Relaxed structures from a DFT study of interstitial H in ZnS (F-43m)

They can include metastable forms, forms that only their symmetry keeps from distorting, and reference structures, such as a clean host or a free molecule. Many lattices were held, and may come from another functional. Learned potentials proposed many of the starting structures, and made any amorphous part.

A supercell with the defect (1 H, 108 S and 108 Zn atoms, charge -1), relaxed in r2SCAN:
217
Lattice="0 16.1704 0 -16.1704 0 0 0 0 16.1704" pbc="T T T"
Zn -2.695 2.697 0.002
Zn -5.39 5.395 0.007
Zn -13.478 8.085 0.002
Zn -8.081 8.085 0.006
Zn -2.695 8.085 0
Zn -10.778 10.78 0.002
Zn -5.39 10.78 0
Zn -0.005 10.779 0.006
Zn -2.696 13.47 0.007
Zn -5.391 16.168 0.003
Zn -10.814 0.033 0.056
Zn -13.444 2.661 0.056
S -9.32 1.314 1.319
S -4.043 1.347 1.349
S -14.938 1.381 1.318
S -1.365 4.062 1.348
S -12.163 4.156 1.319
S -4.045 6.746 1.349
S -14.842 6.754 1.348
S -12.128 9.432 1.349
S -6.729 9.43 1.349
S -1.356 9.435 1.349
S -9.413 12.111 1.348
S -4.041 12.119 1.349
S -12.093 14.708 1.318
S -6.721 14.803 1.348
S -6.728 4.056 1.353
S -9.42 6.746 1.353
S -14.836 12.118 1.353
S -1.357 14.809 1.353
H -12.128 1.349 1.458
Zn -13.181 0.293 2.439
Zn -11.068 2.408 2.448
Zn -2.689 0.002 2.697
Zn -5.396 2.692 2.697
Zn -0.032 2.71 2.712
Zn -8.138 5.337 2.727
Zn -13.491 5.422 2.712
Zn -2.706 5.399 2.701
Zn -10.783 8.079 2.697
Zn -5.401 8.075 2.705
Zn -0.009 8.096 2.701
Zn -13.473 10.786 2.697
Zn -8.076 10.769 2.701
Zn -2.684 10.791 2.704
Zn -10.764 13.442 2.712
Zn -16.116 13.529 2.727
Zn -5.379 13.466 2.701
Zn -8.054 16.155 2.712
S -9.517 3.957 3.956
S -4.044 4.043 4.047
S -6.754 6.721 4.035
S -1.351 6.741 4.048
S -14.823 9.434 4.047
S -9.432 9.431 4.047
S -4.042 9.433 4.042
S -6.734 12.124 4.048
S -1.331 12.145 4.034
S -4.041 14.822 4.047
S -14.735 14.91 3.953
S -6.729 1.349 4.058
S -1.356 1.345 4.058
S -14.827 4.046 4.055
S -12.126 6.746 4.058
S -12.13 12.119 4.059
S -9.429 14.819 4.055
S -12.127 1.349 4.257
Zn -8.142 2.722 5.339
Zn -10.753 5.332 5.338
Zn -13.504 13.533 5.337
Zn -16.112 16.142 5.337
Zn -5.388 0.002 5.396
Zn -2.698 2.692 5.396
Zn -5.407 5.384 5.387
Zn -0.002 5.391 5.395
Zn -13.473 8.088 5.396
Zn -8.091 8.068 5.387
Zn -2.698 8.088 5.393
Zn -16.165 10.798 5.386
Zn -10.783 10.777 5.397
Zn -5.387 10.777 5.393
Zn -8.084 13.474 5.395
Zn -2.678 13.481 5.386
Zn -13.503 2.723 5.465
Zn -10.752 16.143 5.464
S -4.043 1.347 6.746
S -6.756 4.033 6.72
S -1.353 4.046 6.744
S -14.827 6.743 6.744
S -9.442 6.719 6.72
S -4.049 6.737 6.733
S -12.128 9.432 6.746
S -6.739 9.426 6.733
S -1.346 9.439 6.733
S -14.813 12.147 6.719
S -9.429 12.123 6.744
S -4.036 12.129 6.733
S -6.733 14.819 6.744
S -1.328 14.832 6.719
S -14.853 1.343 6.767
S -9.402 1.352 6.768
S -12.123 4.073 6.768
S -12.132 14.793 6.767
Zn -13.475 0 8.084
Zn -8.069 0 8.102
Zn -10.781 2.694 8.085
Zn -5.406 2.699 8.071
Zn -0.017 2.695 8.102
Zn -13.475 5.406 8.102
Zn -8.091 5.384 8.069
Zn -2.702 5.394 8.083
Zn -10.776 8.069 8.071
Zn -5.393 8.083 8.082
Zn -0.004 8.092 8.083
Zn -13.48 10.796 8.071
Zn -8.082 10.774 8.083
Zn -2.693 10.783 8.082
Zn -16.164 13.482 8.068
Zn -10.781 13.459 8.102
Zn -5.384 13.471 8.083
Zn -2.679 16.166 8.071
S -12.128 1.347 9.437
S -1.358 1.345 9.442
S -6.727 1.35 9.442
S -14.827 4.047 9.438
S -9.43 4.045 9.437
S -4.051 4.044 9.426
S -12.125 6.748 9.442
S -6.741 6.734 9.425
S -1.351 6.741 9.431
S -14.824 9.441 9.426
S -9.431 9.425 9.427
S -4.043 9.433 9.428
S -12.13 12.117 9.442
S -6.735 12.125 9.431
S -1.344 12.132 9.425
S -14.826 14.82 9.436
S -9.429 14.819 9.438
S -4.035 14.821 9.426
Zn -10.78 -0.001 10.784
Zn -13.476 2.695 10.784
Zn -8.084 2.696 10.782
Zn -2.702 2.7 10.778
Zn -10.779 5.392 10.782
Zn -5.394 5.391 10.776
Zn -0.003 5.393 10.783
Zn -13.481 8.092 10.778
Zn -8.084 8.081 10.776
Zn -2.697 8.086 10.779
Zn -10.775 10.773 10.778
Zn -5.389 10.779 10.779
Zn -0.002 10.784 10.776
Zn -13.476 13.474 10.782
Zn -8.082 13.472 10.783
Zn -2.691 13.474 10.776
Zn -5.384 16.165 10.778
Zn -0.002 16.169 10.781
S -14.83 1.348 12.125
S -9.426 1.347 12.125
S -4.043 1.348 12.121
S -12.129 4.05 12.125
S -6.736 4.046 12.128
S -1.352 4.045 12.125
S -14.825 6.742 12.125
S -9.429 6.74 12.128
S -4.044 6.738 12.124
S -12.128 9.433 12.121
S -6.737 9.432 12.124
S -1.348 9.434 12.124
S -14.827 12.126 12.128
S -9.431 12.124 12.126
S -4.041 12.127 12.124
S -12.128 14.816 12.125
S -6.734 14.821 12.126
S -1.35 14.819 12.128
Zn -13.475 0 13.471
Zn -16.165 2.704 13.484
Zn -10.781 2.695 13.47
Zn -5.382 2.697 13.469
Zn -13.486 5.384 13.485
Zn -8.088 5.387 13.481
Zn -2.695 5.391 13.476
Zn -10.778 8.093 13.469
Zn -5.391 8.084 13.474
Zn -0.002 8.084 13.476
Zn -13.477 10.772 13.469
Zn -8.084 10.781 13.476
Zn -2.695 10.781 13.474
Zn -16.169 13.477 13.48
Zn -10.771 13.481 13.484
Zn -5.391 13.474 13.476
Zn -8.091 16.16 13.485
Zn -2.704 16.168 13.469
S -12.128 1.348 14.786
S -6.72 1.345 14.806
S -1.366 1.35 14.806
S -14.817 4.036 14.824
S -9.431 4.045 14.825
S -4.044 4.048 14.822
S -6.736 6.74 14.822
S -1.349 6.738 14.822
S -12.131 6.755 14.806
S -14.828 9.434 14.822
S -9.428 9.431 14.822
S -4.043 9.432 14.82
S -12.125 12.11 14.806
S -6.737 12.127 14.822
S -1.35 12.125 14.822
S -14.825 14.82 14.825
S -9.44 14.829 14.824
S -4.042 14.818 14.822
Zn -8.051 2.707 16.161
Zn -16.16 5.378 16.164
Zn -10.77 5.424 16.161
Zn -13.488 13.44 16.161
Zn -8.097 13.487 16.163
Zn -0.035 16.159 16.16
